DFT results

AlB2N3 (#193) was studied in DFT-HSE06, where its calculated bandgap equals 4.3 eV.